Calculated properties

crystal, case, method, remark, result
(101) face of alpha-cristobalite SiO2 carrying 4.9 hydroxyls per square nanometre as single silanols, "C atom (in a molecule with no bond to the surface; bonded to 2 H and 2 C; one of 2 alike) of intact adsorbed BuNH2, coverage 0.61 per nm²", r²SCAN ΔSCF on r²SCAN+rVV10 geometries, not checked against measurements, "core-level C 1s binding-energy shift (relative to C bonded to 2 H and 2 C in gaseous BuNH2, a mean over 2 such atoms) -0.26 eV; initial-state part of the C 1s shift (relative to C bonded to 2 H and 2 C in gaseous BuNH2, a mean over 2 such atoms) 0.37 eV; final-state (screening) part of the C 1s shift (relative to C bonded to 2 H and 2 C in gaseous BuNH2, a mean over 2 such atoms) -0.63 eV"
"bare Si0.5Ge0.5(100), with buckled dimers (p(2×2))", "C atom (in C8H13Pt; bonded to 3 H and Pt; C-Pt 2.06 Å) of reacted Pt(MeCp)Me3 (split into C8H13Pt (on Ge and Si) and CH3 (on Si)), coverage 0.82 per nm²", r²SCAN ΔSCF on r²SCAN+rVV10 geometries, not checked against measurements; one random arrangement of the alloy; other products may be lower, core-level C 1s binding-energy shift (relative to C bonded to 3 H and Pt in gaseous Pt(MeCp)Me3) -0.21 eV; initial-state part of the C 1s shift (relative to C bonded to 3 H and Pt in gaseous Pt(MeCp)Me3) 1.61 eV; final-state (screening) part of the C 1s shift (relative to C bonded to 3 H and Pt in gaseous Pt(MeCp)Me3) -1.82 eV
bare (110)-oriented tungsten surface, "C atom (bonded to O and 2 C, and to W of the surface; one of 2 alike) of intact adsorbed hexafluoroacetylacetone (enol), coverage 0.88 per nm²", PBEsol ΔSCF on r²SCAN+rVV10 geometries, not checked against measurements, "core-level C 1s binding-energy shift (relative to C bonded to O and 2 C in gaseous Hhfac, a mean over 2 such atoms, after adding the adsorbate-free surface's work function) -3.67 eV"
bare GaAs (110) substrate, "C atom (bonded to 3 H and C; one of 2 alike) of intact adsorbed AlMe2(OiPr), coverage 0.74 per nm²", r²SCAN ΔSCF on r²SCAN+rVV10 geometries, not checked against measurements, core-level C 1s binding-energy shift (relative to C bonded to 3 H and C in gaseous AlMe2(OiPr)) -0.71 eV; initial-state part of the C 1s shift (relative to C bonded to 3 H and C in gaseous AlMe2(OiPr)) 0.74 eV; final-state (screening) part of the C 1s shift (relative to C bonded to 3 H and C in gaseous AlMe2(OiPr)) -1.45 eV
bare Ir(111), "C atom (in C14H17Ru; bonded to H, 2 C and Ru, and to Ir of the surface) of the adsorbed product of the step Ru(EtCp)2 → C14H17Ru* + H* (Ru(EtCp)2 dissociates at a C-H bond of an ethyl's CH3), coverage 0.98 per nm²", RPBE ΔSCF on r²SCAN+rVV10 geometries, not checked against measurements; the product may have lower forms, "core-level C 1s binding-energy shift (relative to C bonded to H, 2 C and Ru in gaseous Ru(EtCp)2, the lower in binding energy of 2 such, after adding the adsorbate-free surface's work function) 0.21 eV"
"chlorinated α-Al2O3(0001), with 5.1 terminal Cl and 5.1 bridging OH per nm²", "C atom (in C4H13N2Si; bonded to 3 H and N; C-N 1.50 Å; one of 2 alike) of the adsorbed product of the step O-H* + SiH(NMe2)3 → O-SiH(NMe2)2* + HNMe2, coverage 0.73 per nm²", r²SCAN ΔSCF on r²SCAN+rVV10 geometries, not checked against measurements; the product may have lower forms, core-level C 1s binding-energy shift (relative to C bonded to 3 H and N in gaseous SiH(NMe2)3) 1.38 eV; initial-state part of the C 1s shift (relative to C bonded to 3 H and N in gaseous SiH(NMe2)3) 2.45 eV; final-state (screening) part of the C 1s shift (relative to C bonded to 3 H and N in gaseous SiH(NMe2)3) -1.07 eV
"hydroxylated monoclinic HfO2(-111) surface (2.3 terminal OH/nm², 2.3 bridging OH/nm²)", "C atom (in C12H29N3Ta; bonded to N and 3 C) of the adsorbed product of the step O-H* + Ta(NtBu)(NEt2)3 → O-Ta(NtBu)(NEt2)2* + HNEt2, coverage 0.76 per nm²", r²SCAN ΔSCF on r²SCAN+rVV10 geometries, not checked against measurements; the product may have lower forms, core-level C 1s binding-energy shift (relative to C bonded to N and 3 C in gaseous Ta(NtBu)(NEt2)3) -0.15 eV; initial-state part of the C 1s shift (relative to C bonded to N and 3 C in gaseous Ta(NtBu)(NEt2)3) 0.89 eV; final-state (screening) part of the C 1s shift (relative to C bonded to N and 3 C in gaseous Ta(NtBu)(NEt2)3) -1.04 eV
bare TiN (100) substrate, "C atom (bonded to H and 2 C; one of 5 alike) of intact adsorbed aniline, coverage 0.86 per nm²", RPBE ΔSCF on r²SCAN+rVV10 geometries, not checked against measurements, "core-level C 1s binding-energy shift (relative to C bonded to H and 2 C in gaseous aniline, a mean over 5 such atoms, after adding the adsorbate-free surface's work function) -2.10 eV"
Ti3AlC(001)/m-HfO2(001)/Ti3AlC(001) MIM structure, C atom (bonded to 5 Ti at 2.02 to 2.12 Å and 1 La at 2.60 Å; bonded to the added La; 2.1 Å into the electrode from the electrode's outer plane) at La on Ti's site (0.5 Å outside the electrode's outer plane) in a stack, LAK ΔSCF on r²SCAN geometries, atoms' shifts narrowly missed their lab check; one small model of the interface; atoms move off their sites; the stack's own moments are left out, core-level C 1s binding-energy shift (relative to the same atom without the defect) -0.19 eV
bare (111)-oriented aluminum surface, "C atom (bonded to H, 2 C and Hf; one of 5 alike) of intact adsorbed HfCp(NMe2)3, coverage 0.91 per nm²", PBEsol ΔSCF on r²SCAN+rVV10 geometries, "not checked against measurements; the hole is probably overscreened in this small cell; a charge-transfer final state, so the main line may lie higher", "core-level C 1s binding-energy shift (relative to C bonded to H, 2 C and Hf in gaseous HfCp(NMe2)3, after adding the adsorbate-free surface's work function) -0.17 eV"
"hydroxylated β-Ga2O3(010) (5.8 terminal OH/nm², 5.8 bridging OH/nm²)", "C atom (in C3H9Si; bonded to 3 H and Si; one of 3 alike) of reacted SiMe3Cl (split into C3H9Si (on O) and Cl (on Ga)), coverage 0.73 per nm²", r²SCAN ΔSCF on r²SCAN+rVV10 geometries, not checked against measurements; other products may be lower, core-level C 1s binding-energy shift (relative to C bonded to 3 H and Si in gaseous SiMe3Cl) -0.76 eV; initial-state part of the C 1s shift (relative to C bonded to 3 H and Si in gaseous SiMe3Cl) 0.07 eV; final-state (screening) part of the C 1s shift (relative to C bonded to 3 H and Si in gaseous SiMe3Cl) -0.83 eV
a-Ta2O5 with OH coverage of 4.7 nm⁻², "C atom (in C3H9Si; bonded to 3 H and Si; one of 3 alike) of reacted SiMe3Cl (split into C3H9Si (on O) and Cl (with no bond to the surface)), coverage 0.79 per nm²", r²SCAN ΔSCF on r²SCAN+rVV10 geometries, "not checked against measurements; one small patch, and a learned potential made the glass; the surface is metastable, as it has a lower form; other products may be lower", core-level C 1s binding-energy shift (relative to C bonded to 3 H and Si in gaseous SiMe3Cl) -1.95 eV; initial-state part of the C 1s shift (relative to C bonded to 3 H and Si in gaseous SiMe3Cl) -0.93 eV; final-state (screening) part of the C 1s shift (relative to C bonded to 3 H and Si in gaseous SiMe3Cl) -1.02 eV
Ru(0001) surface with a monolayer of hydrogen adsorbed at fcc hollow sites, "C atom (in a molecule with no bond to the surface; bonded to N and 2 C; C-N 1.38 Å, C-C 1.40 to 1.41 Å) of intact adsorbed benzotriazole, coverage 0.99 per nm²", RPBE ΔSCF on r²SCAN+rVV10 geometries, "not checked against measurements; a charge-transfer final state, so the main line may lie higher", "core-level C 1s binding-energy shift (relative to C bonded to N and 2 C in gaseous benzotriazole, 1.38, 1.40 and 1.41 Å from its heavy neighbours, after adding the adsorbate-free surface's work function) -1.22 eV"
"(0001) face of wurtzite-structure ZnO after hydroxylation, carrying 5.6 OH bridges per nm²", "C atom (in C4H10Ga; bonded to 2 H, C and Ga; one of 2 alike) of reacted GaEt3 (split into C4H10Ga (on O) and C2H5 (on Zn)), coverage 0.92 per nm²", r²SCAN ΔSCF on r²SCAN+rVV10 geometries, not checked against measurements; the slab has an unscreened polarization field; other products may be lower, "core-level C 1s binding-energy shift (relative to C bonded to 2 H, C and Ga in gaseous GaEt3) -2.68 eV; initial-state part of the C 1s shift (relative to C bonded to 2 H, C and Ga in gaseous GaEt3) -1.69 eV; final-state (screening) part of the C 1s shift (relative to C bonded to 2 H, C and Ga in gaseous GaEt3) -0.99 eV"
"gaseous N,N'-dimethylacetamidine (HMe-amd)", "C atom (bonded to 3 H and N; the higher in binding energy of 2 such), isolated molecule", CCSD(T) with a fixed core hole on r²SCAN+rVV10 geometries, -, core-level C 1s binding-energy shift (relative to C bonded to 4 H in gaseous CH4) 0.60 eV
bare Cu2O(111), "C atom (in C4H10AlO; bonded to 3 H and Al) of reacted AlMe2(OiPr) (split into C4H10AlO (on Cu and O) and CH3 (on O)), coverage 0.81 per nm²", PBEsol ΔSCF on r²SCAN+rVV10 geometries, "not checked against measurements; another termination may be more stable; the surface is metastable, as it has a lower form; includes a rearrangement of the slab; other products may be lower", core-level C 1s binding-energy shift (relative to C bonded to 3 H and Al in gaseous AlMe2(OiPr)) -1.09 eV
bare (111)-oriented rhodium surface, "C atom (in C2H5N; bonded to 3 H and N) of the adsorbed product of the step NMe2* → MeN=CH2* + H* (earlier: NMe2 is adsorbed alone), coverage 1.01 per nm²", PBEsol ΔSCF on r²SCAN+rVV10 geometries, not checked against measurements; the product may have lower forms, "core-level C 1s binding-energy shift (relative to C bonded to 3 H and N in gaseous HNMe2, after adding the adsorbate-free surface's work function) -1.16 eV"
clean bixbyite In2O3(111) surface, "C atom (bonded to 3 H and N; 1.5 Å above the adsorbate-free surface's top heavy atom; one of 2 alike) of intact adsorbed Hf(NEtMe)4, coverage 0.56 per nm²", PBEsol ΔSCF on r²SCAN+rVV10 geometries, not checked against measurements, "core-level C 1s binding-energy shift (relative to C bonded to 3 H and N in gaseous Hf(NEtMe)4, a mean over 4 such atoms) 0.14 eV"
"gaseous 1,3-butadiene", "C atom (bonded to 2 H and C; one of 2 alike), isolated molecule", CCSD(T) with a fixed core hole on r²SCAN+rVV10 geometries, -, core-level C 1s binding-energy shift (relative to C bonded to 4 H in gaseous CH4) -0.61 eV
a-InGaZnO4 with OH coverage of 6.9 nm⁻², "C atom (in C6H17HfN2O; bonded to 2 H, N and C; C-N 1.49 Å, C-C 1.52 Å) of the adsorbed product of the step O-Hf(NEtMe)3* + H2O → O-Hf(NEtMe)2(OH)* + HNEtMe (earlier: Hf(NEtMe)4 binds at O-H and loses NEtMe as HNEtMe), coverage 0.86 per nm²", HSE06 ΔSCF on r²SCAN+rVV10 geometries, "not checked against measurements; one small patch, and a learned potential made the glass; the surface is metastable, as it has a lower form; the product may have lower forms", "core-level C 1s binding-energy shift (relative to C bonded to 2 H, N and C in gaseous Hf(NEtMe)4) -0.65 eV"
hydroxylated monoclinic ZrO2(-111) surface (4.5 bridging OH/nm²), "C atom (bonded to 2 O and C) of intact adsorbed EtCOOH, coverage 0.75 per nm²", HSE06 ΔSCF on r²SCAN+rVV10 geometries, "not checked against measurements; at best metastable, as a reacted form is lower; a bond of the surface opens; less sure, as electrons probably drifted into a level that the hole pulls down", core-level C 1s binding-energy shift (relative to C bonded to 2 O and C in gaseous EtCOOH) -1.29 eV
(001)-oriented anatase TiO2 after surface hydroxylation (4.7 × 10¹⁴ terminal OH groups/cm²), "C atom (in C11H19O2Ti; bonded to 3 H and O) of the adsorbed product of the step O-Ti(C5Me5)(OMe)2* + H2O → O-Ti(C5Me5)(OH)(OMe)* + MeOH (earlier: Ti(C5Me5)(OMe)3 binds at O-H and loses OMe as MeOH), coverage 0.78 per nm²", r²SCAN ΔSCF on r²SCAN+rVV10 geometries, not checked against measurements; the real surface's full reconstruction is left out; the product may have lower forms, core-level C 1s binding-energy shift (relative to C bonded to 3 H and O in gaseous Ti(C5Me5)(OMe)3) 0.30 eV; initial-state part of the C 1s shift (relative to C bonded to 3 H and O in gaseous Ti(C5Me5)(OMe)3) 1.30 eV; final-state (screening) part of the C 1s shift (relative to C bonded to 3 H and O in gaseous Ti(C5Me5)(OMe)3) -1.00 eV
bare CoSi2(111) slab whose topmost trilayer is Si–Co–Si, "C atom (in a molecule with no bond to the surface; bonded to 2 H, C and Ga; one of 3 alike) of intact adsorbed GaEt3, coverage 0.91 per nm²", r²SCAN ΔSCF on r²SCAN+rVV10 geometries, "not checked against measurements; at best metastable, as a reacted form is lower; a charge-transfer final state, so the main line may lie higher", "core-level C 1s binding-energy shift (relative to C bonded to 2 H, C and Ga in gaseous GaEt3, after adding the adsorbate-free surface's work function) -2.01 eV; final-state (screening) part of the C 1s shift (relative to C bonded to 2 H, C and Ga in gaseous GaEt3, after adding the adsorbate-free surface's work function) -2.21 eV"
4H-SiC(0001) surface with one OH bonded to each topmost Si atom, "C atom (bonded to 3 H and N; one of 8 alike) of intact adsorbed Zr(NMe2)4, coverage 1.02 per nm²", PBEsol ΔSCF on r²SCAN+rVV10 geometries, "not checked against measurements; an idealized termination; at best metastable, as a reacted form is lower", "core-level C 1s binding-energy shift (relative to C bonded to 3 H and N in gaseous Zr(NMe2)4, a mean over 8 such atoms) -0.62 eV"
4H-SiC(1-100)/SiO2 interface structure, C atom (bonded to 1 O at 1.52 Å and 3 Si at 1.89 to 1.93 Å; 2.1 Å from the defect's centre; 0.3 Å into the 4H-SiC from the interface) at interstitial H (charge +1; 1.3 Å into the amorphous SiO2 from the interface) in a stack, HSE06 ΔSCF, atoms' shifts narrowly missed their lab check; one small model of the interface, core-level C 1s binding-energy shift (relative to the mean line inside the 4H-SiC without the defect) 2.82 eV
a-Si3N4 with 4.3 F/nm² and 4.3 NH/nm², "C atom (bonded to 3 H and Ga; one of 3 alike) of intact adsorbed GaMe3, coverage 0.86 per nm²", r²SCAN ΔSCF on r²SCAN+rVV10 geometries, "not checked against measurements; one small patch, and a learned potential made the glass; the surface is metastable, as it has a lower form", core-level C 1s binding-energy shift (relative to C bonded to 3 H and Ga in gaseous GaMe3) -1.65 eV; initial-state part of the C 1s shift (relative to C bonded to 3 H and Ga in gaseous GaMe3) -0.69 eV; final-state (screening) part of the C 1s shift (relative to C bonded to 3 H and Ga in gaseous GaMe3) -0.96 eV
"zb-ZnS(110) with one H2S per outermost Zn, 1/3 dissociated into SH + H", "C atom (in C2H6S; bonded to 2 H, C and S) of reacted EtSH (bonded to the surface, from which H2S came loose), coverage 0.82 per nm²", PBEsol ΔSCF on r²SCAN+rVV10 geometries, "not checked against measurements; the surface is metastable, as it has a lower form; other products may be lower", "core-level C 1s binding-energy shift (relative to C bonded to 2 H, C and S in gaseous EtSH) -1.22 eV"
"OH- and H-passivated Si(100)-2×1 (one of each per dimer, OH lining one side of the row and H the other)", "C atom (in C12H31MoN4; bonded to N and 3 C; one of 2 alike) of reacted Mo(NtBu)2(NMe2)2 (turned into C12H31MoN4 (with H from the slab, on O)), coverage 0.42 per nm²", HSE06 ΔSCF on r²SCAN+rVV10 geometries, "not checked against measurements; the surface is metastable, as it has a lower form; other products may be lower", core-level C 1s binding-energy shift (relative to C bonded to N and 3 C in gaseous Mo(NtBu)2(NMe2)2) -0.22 eV
bare (110)-oriented molybdenum surface, "C atom (bonded to 3 H and C; C-C 1.51 Å; one of 3 alike) of intact adsorbed Hf(OEt)4, coverage 0.65 per nm²", RPBE ΔSCF on r²SCAN+rVV10 geometries, "not checked against measurements; a charge-transfer final state, so the main line may lie higher", "core-level C 1s binding-energy shift (relative to C bonded to 3 H and C in gaseous Hf(OEt)4, after adding the adsorbate-free surface's work function) -0.44 eV"